| Crystal | Symmetry | Method | Result |
|---|---|---|---|
| Mg2Rh4AlSn | P4/mmm | r2SCAN | Mg–Rh nearest-neighbor distance 2.64 angstrom; Rh–Al nearest-neighbor distance 2.64 angstrom; Rh–Sn nearest-neighbor distance 2.70 angstrom |
| Sc2Ir5B2P | P4/mbm | r2SCAN | average atomic basin volume of scandium from Bader analysis 9.2 Å^3; average atomic basin volume of iridium from Bader analysis 17.3 Å^3; average atomic basin volume of boron from Bader analysis 6.8 Å^3; average atomic basin volume of phosphorus from Bader analysis 13.1 Å^3 |
| K3AgTe4 | Immm | r2SCAN+rVV10 | partial DOS of Ag 4d states at E_F per eV and Ag atom 0.18; partial DOS of Te 5s states at E_F per eV and Te atom 0.022; partial DOS of Te 5p states at E_F per eV and Te atom 0.50 |
| Ti2Rh9Zn | P4/mmm | r2SCAN | reflectance trough wavelength 510 nm; dip reflectivity R_dip 62 % |